{"formula": "C12H12N2S2", "sg": "P-1, No. 2", "xc": "r2SCAN+D3(BJ)", "conduction-band effective mass [m0]": 1.29}
{"formula": "Rb2TeCl4Br2", "sg": "I4/mmm, No. 139", "case": "-0.8% [110] uniaxial strain", "xc": "GLLB-SC", "conduction-band effective mass [m0]": 0.68}
{"formula": "Mg7Se5Te2", "sg": "R3m, No. 160", "xc": "PBEsol", "conduction-band effective mass [m0]": 0.18}
{"formula": "BaP2O4H4", "sg": "Ccce, No. 68", "case": "+1% [001] uniaxial strain", "xc": "rev-vdW-DF2", "conduction-band effective mass [m0]": 0.74}